We ran PBE on FeIr₂Sb₂ [P6̄m2] and found that its largest atomic moment is 1.70 μB, its magnetisation is 0.24 T, its size of the spin polarisation at Fermi level is 16 % and its lead of parallel spins over the best other order is 0.0 meV per magnetic atom. We ran r²SCAN on RhIrO4 [Cmmm] (remark: the magnetic order is undecided) and found that its largest atomic moment is 0.16 μB, its magnetisation is 0.08 T and its size of the spin polarisation at Fermi level is 27 %.